AuNaK₂O in P4/mmm; GGA-PBEsol; elastic constant C13 12.48 GPa; elastic constant C33 57.98 GPa; elastic constant C44 13.71 GPa; Poisson's ratio (Hill average) 0.249; longitudinal speed of sound in a polycrystal 3.246 km/s; transverse speed of sound in a polycrystal 1.875 km/s
Mg3CdO4 in P-6m2; BEEF-vdW; elastic constant C13 75.61 GPa; elastic constant C33 178.6 GPa; elastic constant C44 70.73 GPa; Poisson's ratio (Hill average) 0.335; longitudinal speed of sound in a polycrystal 6.503 km/s; transverse speed of sound in a polycrystal 3.239 km/s
Nb2AlMo in P4/mmm; GGA-PBEsol; elastic constant C13 151.4 GPa; elastic constant C33 230.9 GPa; elastic constant C44 82.94 GPa; Drude plasma energy (mean over directions) 4.332 eV; Drude plasma energy (in the basal plane) 4.616 eV; Drude plasma energy (along c) 3.697 eV
SrBaNa₂P₂ in P-4m2; N12; elastic constant C13 16.59 GPa; elastic constant C33 63.23 GPa; elastic constant C44 9.42 GPa; Poisson's ratio (Hill average) 0.307; longitudinal speed of sound in a polycrystal 4.068 km/s; transverse speed of sound in a polycrystal 2.147 km/s
AlGaPSb in P-4m2; GGA-PBEsol; elastic constant C13 48.26 GPa; elastic constant C33 101.8 GPa; elastic constant C44 45.77 GPa; Poisson's ratio (Hill average) 0.263; Vickers hardness (empirical estimate) 5.618 GPa; longitudinal speed of sound in a polycrystal 5.212 km/s
La₂AsSe in P4/mmm; HSE; elastic constant C13 22.36 GPa; elastic constant C33 177.8 GPa; elastic constant C44 28.85 GPa; Poisson's ratio (Hill average) 0.255; longitudinal speed of sound in a polycrystal 4.582 km/s; transverse speed of sound in a polycrystal 2.629 km/s
MoRhPt in I4mm; GGA-PBEsol; elastic constant C13 210.7 GPa; elastic constant C33 451.8 GPa; elastic constant C44 158.8 GPa; Drude plasma energy (mean over directions) 6.787 eV; Drude plasma energy (in the basal plane) 7.723 eV; resistivity times mean free path, ρλ (mean over directions) 6.715 10⁻¹⁶ Ω m²
HfMoGa in I4mm; GGA-PBEsol; elastic constant C13 116.6 GPa; elastic constant C33 249.1 GPa; elastic constant C44 67.72 GPa; Drude plasma energy (mean over directions) 3.409 eV; Drude plasma energy (in the basal plane) 2.701 eV; Drude plasma energy (along c) 4.502 eV
Al₂InAsSb₂ in P3m1; HSE; elastic constant C13 29.89 GPa; elastic constant C33 113.0 GPa; elastic constant C44 27.68 GPa; Poisson's ratio (Hill average) 0.264; Vickers hardness (empirical estimate) 4.699 GPa; longitudinal speed of sound in a polycrystal 4.562 km/s
AuNb₃ in P4/mmm; GGA-PBEsol; elastic constant C13 153.4 GPa; elastic constant C33 253.9 GPa; elastic constant C44 52.20 GPa; Poisson's ratio (Hill average) 0.371; longitudinal speed of sound in a polycrystal 4.814 km/s; transverse speed of sound in a polycrystal 2.180 km/s
AgMgKTe₂ in I-4m2; GGA-PBEsol; elastic constant C13 12.35 GPa; elastic constant C33 41.14 GPa; elastic constant C44 4.59 GPa; Poisson's ratio (Hill average) 0.335; longitudinal speed of sound in a polycrystal 2.744 km/s; transverse speed of sound in a polycrystal 1.367 km/s
PbRbSbCl₆ in P312; PBEsol+D3 (remark: doubtful: it relaxed to a cell whose proportions differ from the given one's by over 8%); elastic constant C13 12.79 GPa; elastic constant C33 17.30 GPa; elastic constant C44 4.61 GPa; Poisson's ratio (Hill average) 0.413; longitudinal speed of sound in a polycrystal 2.470 km/s; transverse speed of sound in a polycrystal 0.951 km/s
Sn₈EuCa₃ in P-3m1; r²SCAN; elastic constant C13 25.07 GPa; elastic constant C33 48.14 GPa; elastic constant C44 27.48 GPa; highest zone-centre vibration of the computed cell 172.2 cm⁻¹; largest spin moment on one atom 6.979 μB; energy of mixing from CaSn2 and EuSn2 in the P-3m1 structure 0.055 meV/atom
Mg₄CsP₃ in P4/mmm; GGA-PBEsol; elastic constant C13 11.14 GPa; elastic constant C33 44.48 GPa; elastic constant C44 11.14 GPa; Poisson's ratio (Hill average) 0.227; longitudinal speed of sound in a polycrystal 4.664 km/s; transverse speed of sound in a polycrystal 2.772 km/s
ZnPt₂Rh in P4/mmm; GGA-PBEsol; elastic constant C13 198.5 GPa; elastic constant C33 320.8 GPa; elastic constant C44 111.4 GPa; Drude plasma energy (mean over directions) 6.406 eV; Drude plasma energy (in the basal plane) 6.566 eV; Drude plasma energy (along c) 6.072 eV
La₂SrTe₂F₄ in I4/mmm; HISS; elastic constant C13 50.76 GPa; elastic constant C33 97.36 GPa; elastic constant C44 42.31 GPa; Poisson's ratio (Hill average) 0.265; longitudinal speed of sound in a polycrystal 4.561 km/s; transverse speed of sound in a polycrystal 2.581 km/s